Formula & System & Functional & Remark & ΔG_ads (harmonic approximation, 200 °C, 10 Pa) [eV] & ΔG_ads (harmonic approximation, 300 °C, 10 Pa) [eV] & ΔG_ads (harmonic approximation, 400 °C, 10 Pa) [eV] \\
\hline
chd adsorbed on Rh(100) & chd: 1,3-cyclohexadiene & rev-vdW-DF2 & this method missed its lab check on binding energies & -1.35 & -1.06 & -0.78 \\